Task: estimate the LDA result for CsCl-type InPd.
Answer: DOS within ~0.2 eV of E_F 0.339 states/eV per atom and average v_F 10.14 10⁵ m/s

Q: What does r2SCAN+rVV10+SOC give for niobium tetrafluoride (#139)?
A: The DOS within ~0.2 eV of E_F is 0.450 states/eV per atom.

Q: What does SOGGA give for WC-type niobium mononitride (#187) (+1.2% shear deformation between [11-20] and [0001])?
A: The DOS within ~0.2 eV of E_F is 0.123 states/eV per atom, the E_strained − E_unstrained is 1.147 meV atom⁻¹ and the shearing stress is 2.899 GPa.

Q: What does LDA give for Pt3Hf5 (#115) (+3% [001] uniaxial strain)?
A: The DOS within ~0.2 eV of E_F is 0.709 states/eV per atom, the E_strained − E_unstrained is 14.95 meV atom⁻¹ and the uniaxial tensile stress (negative in compression) is 8.703 GPa.